HSE predicts that O interstitial near the amorphous Al2O3/amorphous InGaZn4O7 interface (0.7 Å into the amorphous Al2O3 from interface 1, bonded to 1 Al + 3 Zn at charge +1, bonded to 1 Al + 1 Ga + 1 Zn at charge -2) (remark: one site in one model; the defect moves or rebonds away from this site; not converged with the cell's size; this method missed its lab check; includes rebonding) has a configuration-coordinate difference ΔQ between the 0 and -2 charge states of 13.5 amu^½ Å.
HSE predicts that Li at the Zn position neighboring N at the O position in IGZO (P2/m) (cation-ordered structure, O site coordinated by 2 Ga + 2 Zn (mean distance 2.03 Å), total magnetic moment 1 μB for q = +1 and 0 μB for q = 0) (remark: one charge is never the lowest (negative U)) has a configuration-coordinate difference ΔQ between the q = +1 and q = 0 equilibrium geometries of 3.18 amu^½ Å and a largest shift in atomic position between the relaxed +1 and 0 charge states of 0.19 angstrom.
HISS predicts that O at the N position neighboring the Ga vacancy in gallium nitride (N↑ − N↓ equivalent to 1 μB at q = -1 and 0 μB at q = -2) has a configuration-coordinate difference ΔQ between the q = -1 and q = -2 equilibrium geometries of 1.74 amu^½ Å and a largest shift in atomic position between the relaxed -1 and -2 charge states of 0.11 angstrom.
HISS gives N on O's site in rutile GeO2 (P42/mnm) (net spin 0 μB at charge +5 and 1 μB at charge +4, in a metastable form at charge +4) (remark: it has rearranged away from the named sites; the same atoms are lower as another defect; an unsure charge correction) a configuration-coordinate difference ΔQ between the q = +5 and q = +4 equilibrium geometries of 2.74 amu^½ Å and a largest shift in atomic position between the relaxed +5 and +4 charge states of 0.28 angstrom.
r²SCAN gives the Si vacancy neighboring a H interstitial defect in alpha-quartz silica (P3_221) (total magnetic moment 1 μB for q = 0 and 0 μB for q = -1, metastable configuration at q = -1) a configuration-coordinate difference ΔQ between the q = 0 and q = -1 equilibrium geometries of 4.02 amu^½ Å and a largest shift in atomic position between the relaxed 0 and -1 charge states of 0.53 angstrom.
HSE gives Cu at the Ga position in gallium antimonide (N↑ − N↓ equivalent to 1 μB at q = -1 and 0 μB at q = -2) (remark: depends on the cell's size) a configuration-coordinate difference ΔQ between the q = -1 and q = -2 equilibrium geometries of 1.42 amu^½ Å and a largest shift in atomic position between the relaxed -1 and -2 charge states of 0.04 angstrom.
HSE predicts that interstitial H near the Si(001)/Al2O3 interface (6.3 Å into the amorphous Al2O3 from interface 1, the upper (001) face of Si against Al2O3, bonded to 1 O at charge +1, bonded to 2 Al at charge -1) (remark: one site in one model; one charge is only metastable; includes a wider rearrangement of the stack; not converged with the cell's size; its depth differs with its charge; this method missed its lab check; includes rebonding) has a configuration-coordinate difference ΔQ between the +1 and -1 charge states of 17.9 amu^½ Å.
HISS gives Sr at the Ga position in monoclinic gallium(III) oxide (6-fold O-coordinated Ga site, mean distance 2.00 Å, total magnetic moment 1 μB for q = 0 and 0 μB for q = -1) (remark: the same atoms are lower as another defect) a configuration-coordinate difference ΔQ between the q = 0 and q = -1 equilibrium geometries of 2.90 amu^½ Å and a largest shift in atomic position between the relaxed 0 and -1 charge states of 0.23 angstrom.